First-principles data

TiSiO4 (space group P63mc) | DFT (PBEsol) (remark: doubtful: it includes the strain energy of another functional's geometry) | energy of formation -2.87 eV/atom
Ti2V2CN (space group #12) | PET-OMAD-S (machine-learned potential) | energy of formation -0.95 eV/atom
GaNbSe4 (space group #10) | r²SCAN+rVV10 (remark: doubtful: it includes the strain energy of another functional's geometry) | energy of formation -0.63 eV/atom
RuAs4 (space group #14) | DFT (PBE) | energy of formation -0.15 eV/atom
MnFeNi6 (space group #123) | r2SCAN meta-GGA (remark: doubtful: it includes the strain energy of another functional's geometry) | energy of formation -0.18 eV/atom
Ga13Ge2 (space group #166) | DFT (PBE) | energy of formation 0.06 eV/atom
WMoSe2Te2 (space group #187) | PBE+rVV10L | energy of formation -0.34 eV/atom
YGaAlN3 (space group #8), Cm order with 29% unlike pairs | r2SCAN meta-GGA (remark: doubtful: it includes the strain energy of another functional's geometry) | energy of formation -1.36 eV/atom
Zr2HfCN2 (space group #139) | DFT (PBEsol) | energy of formation -1.69 eV/atom
InGaAlAs3 (space group #44) | DFT (PBE) | energy of formation -0.34 eV/atom
PdNiGe2 (space group #31) | MACE-MPA-0 (machine-learned potential) | energy of formation -0.34 eV/atom
CoW (space group #51) | RPBE | energy of formation 0.10 eV/atom
Ca3Ag3AsP2 (space group #190) | rVV10 (remark: doubtful: it includes the strain energy of another functional's geometry) | energy of formation -0.77 eV/atom
Bi6Se2Te7 (space group C2/m) | rSCAN (remark: doubtful: it includes the strain energy of another functional's geometry) | energy of formation -0.29 eV/atom
CsTaSe3 (space group #186) | r²SCAN+rVV10 (remark: doubtful: it includes the strain energy of another functional's geometry) | energy of formation -1.17 eV/atom
Cd2SSe (space group #160), R3m order with 25% unlike pairs | SevenNet-l3i5 (machine-learned potential) | energy of formation -0.63 eV/atom